First-principles data

Cu$_4$PtSr (P$\bar{6}$m2) / PET-OMat-S (machine-learned potential) / lowest optical phonon at the zone centre (negative if imaginary) 76.44 cm⁻¹
F$_6$Hg$_2$Mg (P$\bar{3}$1m) / CHGNet 0.3.0 (machine-learned potential) / lowest optical phonon at the zone centre (negative if imaginary) 37.10 cm⁻¹